Computed values

Compound; Space group; Case; Method; Result
KCdInCl₆; #149; -; DFT (r2SCAN); bulk modulus K 19 GPa
ZrNiGe; #62; under uniaxial strain of +2% in the [100] direction; mBEEF; density of states within about 0.4 eV of the Fermi energy 0.430 states/eV per atom
Na₂SrCdSb₂; #115; -; DFT (r2SCAN); cell volume per atom 33 Å3/atom
ZrTaAg8; C2/m; -; EAM (force field); softest optical mode frequency at q = 0 (negative if unstable) 11.01 1/cm